DFT results

We ran r²SCAN on a (110)-oriented ScSbO4 surface [P2/c, no. 13] and found that its surface energy γ is 1.50 J m⁻².

When TiCu4As2P2 [R-3m, no. 166] is calculated with r2SCAN+rVV10, the formation energy is -0.30 eV/atom.

When Lu3TlC (lutetium thallium carbide) [Pm-3m, no. 221] is calculated with r²SCAN, the bulk modulus K is 94 GPa.

We ran r2SCAN+U+rVV10 on Co(CO3)F [P2/c, no. 13] and found that its formation energy is -1.49 eV/atom.

When Fe2Co [I4/mmm] is calculated with r²SCAN, the computed energy gap is 0.00 eV.

When Ti2MoN4 (titanium molybdenum nitride) [Pmma, no. 51] is calculated with r²SCAN, the volumetric mass density is 5.65 g/cm^3, the cohesive energy of the solid is 6.14 eV/atom and the N(E_F) is 0.09 per eV per atom.

When CrSi2 (chromium disilicide) [Fddd, no. 70] is calculated with r²SCAN, the magnetization M is 0.00 μ_B/atom.

When YTh4CdAs4 (yttrium thorium cadmium arsenide) [I4/m, no. 87] is calculated with r²SCAN, the magnetization M is 0.00 μ_B/atom.

In the lab, Ti3O5 (β) shows a formation enthalpy of -585 kcal/mol (298 K). We ran r2SCAN+U on Ti3O5 (trititanium pentoxide) [C2/c, no. 15] and found that its formation energy is -3.12 eV/atom.

We ran r²SCAN on CaBi2SiO6 [P-1] and found that its magnetization M is 0.00 μ_B/atom.

When GaHfSbO6 [P21212, no. 18] is calculated with r2SCAN+rVV10, the computed smallest direct band-gap energy E_g,dir is 3.28 eV.

We ran r²SCAN on BaV3NS4 [P21/m, no. 11] (spin-unpolarized) and found that its volumetric mass density is 4.03 g/cm^3, its cohesive energy of the solid is 4.96 eV/atom and its N(E_F) is 0.632 per eV per atom.